DFT results

Formula  Symmetry  System  Method  Result
Rb2K4SbBi  P-6m2, no. 187  -  r²SCAN  unit-cell parameter a 6.322 Å; lattice constant c 10.79 Å
Sn2S3Se  P3m1, no. 156  Te substituting for S (site 4 of 6), 1-in-18 replacement  r2SCAN+D3(BJ)  unit-cell parameter a 3.719 Å; lattice constant c 24.34 Å; mean distance between the dopant and its 3 nearest neighbours 2.866 Å; relative change in mean atomic volume 2.056 %
La3CSb  Pm-3m, no. 221  -  r²SCAN  unit-cell parameter a 5.188 Å; density 6.546 g/cm^3; average nearest-neighbor distance ⟨dNN⟩ 2.809 Å; average distance from Sb to its 12 nearest neighbors 3.669 Å
Mg2TaN3  -  (100) film, about 10 Å thick ({11-20} on the underlying hexagonal axes)  GGA-PBEsol  unit-cell parameter a 5.209 Å; cell length b 5.959 Å; average nearest-neighbor distance ⟨dNN⟩ 1.957 Å; vertical distance between the top and bottom atoms 8.205 Å
Ga3PAsSb  P1, no. 1  -  r²SCAN  unit-cell parameter a 4.054 Å; cell length b 6.683 Å; lattice constant c 10.73 Å
Sn2TaHfS8  C2/m, no. 12  Al substituting for Sn, 1-in-4 replacement  r2SCAN+D3(BJ)  unit-cell parameter a 23.75 Å; cell length b 3.549 Å; lattice constant c 6.168 Å; mean distance between the dopant and its 6 nearest neighbours 2.435 Å; relative change in mean atomic volume -3.874 %
ZnLaSi  P63/mmc, no. 194  In substituting for Zn, 1-in-12 replacement  r²SCAN  unit-cell parameter a 4.230 Å; lattice constant c 17.69 Å; mean distance between the dopant and its 3 nearest neighbours 2.579 Å; relative change in mean atomic volume 1.078 %
rhombohedral lanthanum aluminate  -  Ni substituting for Al, with 7.14% nickel  r²SCAN  unit-cell parameter a 5.376 Å; lattice constant c 13.12 Å; mean distance between the dopant and its 6 nearest neighbours 1.941 Å; relative change in mean atomic volume 0.349 %
PtCoMnTi  F-43m, no. 216  Hf substituting for Ti, 1-in-8 replacement  GGA-PBEsol  unit-cell parameter a 6.034 Å; mean distance between the dopant and its 8 nearest neighbours 2.667 Å; relative change in mean atomic volume 1.226 %
strontium tungstate (SrWO4)  C2/c, no. 15  Ni substituting for W, 1-in-4 replacement  r²SCAN  unit-cell parameter a 7.649 Å; cell length b 12.00 Å; lattice constant c 5.412 Å; mean distance between the dopant and its 4 nearest neighbours 1.718 Å; relative change in mean atomic volume -0.203 %
Sn2AgTeSe3  R-3m, no. 166  -  r²SCAN  unit-cell parameter a 8.252 Å; lattice constant c 20.01 Å
tantalum diselenide (TaSe2)  P-6m2, no. 187  Sr substituting for Ta (site 3 of 3), 1-in-16 replacement  r2SCAN+D3(BJ)  unit-cell parameter a 3.494 Å; lattice constant c 25.58 Å; mean distance between the dopant and its 6 nearest neighbours 2.819 Å; relative change in mean atomic volume 2.298 %
Zn5STe4  Imm2, no. 44  -  HSE  unit-cell parameter a 4.249 Å; cell length b 21.27 Å; lattice constant c 5.975 Å; density 5.346 g/cm^3; average nearest-neighbor distance ⟨dNN⟩ 2.540 Å; shortest nearest-neighbor distance 2.368 Å
CoV11  Immm, no. 71  -  r²SCAN  unit-cell parameter a 4.243 Å; cell length b 5.921 Å; lattice constant c 12.31 Å; density 6.652 g/cm^3; average nearest-neighbor distance ⟨dNN⟩ 2.516 Å; shortest nearest-neighbor distance 2.513 Å
Ga2AgSe4  P-42m, no. 111  Mn substituting for Ag, 1-in-4 replacement  r²SCAN  unit-cell parameter a 5.359 Å; lattice constant c 6.175 Å; mean distance between the dopant and its 4 nearest neighbours 2.518 Å; relative change in mean atomic volume -0.563 %
ScPt5Pd2  C2/m  Ni substituting for Pt (next to 8 Pt and 4 Sc), 1 in 20  r²SCAN  unit-cell parameter a 5.564 Å; cell length b 5.565 Å; lattice constant c 8.397 Å; mean distance between the dopant and its 12 nearest neighbours 2.747 Å; relative change in mean atomic volume -0.691 %
Al3CuPd2La3  P31m, no. 157  Zr substituting for La, 1-in-9 replacement  GGA-PBEsol  unit-cell parameter a 7.190 Å; lattice constant c 4.123 Å; mean distance between the dopant and its 11 nearest neighbours 3.047 Å; relative change in mean atomic volume -2.246 %
Mo3ReS6Te2  P1  I substituting for S (site 6 of 6), 1 in 12  r2SCAN+D3(BJ)  unit-cell parameter a 3.254 Å; cell length b 5.654 Å; lattice constant c 13.78 Å; mean distance between the dopant and its 3 nearest neighbours 2.789 Å; relative change in mean atomic volume 3.951 %
monoclinic Cu2SiS3  Cc  Bi substituting for Si, 1 in 6  r²SCAN  unit-cell parameter a 6.354 Å; cell length b 11.14 Å; lattice constant c 6.506 Å; mean distance between the dopant and its 4 nearest neighbours 2.644 Å; relative change in mean atomic volume 3.778 %
GaPd9Zr2  P4/mmm, no. 123  Ti substituting for Zr, 1-in-4 replacement  r²SCAN  unit-cell parameter a 3.956 Å; lattice constant c 11.78 Å; mean distance between the dopant and its 12 nearest neighbours 2.775 Å; relative change in mean atomic volume -1.290 %
Sr2Au4AlSn3  P-4m2  Ba substituting for Sr, 1 in 6  GGA-PBEsol  unit-cell parameter a 4.586 Å; lattice constant c 11.26 Å; mean distance between the dopant and its 16 nearest neighbours 3.590 Å; relative change in mean atomic volume 0.837 %
Ca2RhPt3Si4  C222  -  r²SCAN  unit-cell parameter a 5.799 Å; cell length b 5.803 Å; lattice constant c 10.13 Å
Ni9PtCo2  P4/mmm, no. 123  Cu substituting for Ni (site 1 of 4), with 5.56% copper  GGA-PBEsol  unit-cell parameter a 3.523 Å; lattice constant c 10.51 Å; mean distance between the dopant and its 12 nearest neighbours 2.478 Å; relative change in mean atomic volume 0.357 %
Ni5Co6Ir  Cmmm, no. 65  -  r²SCAN  unit-cell parameter a 3.558 Å; cell length b 10.31 Å; lattice constant c 7.229 Å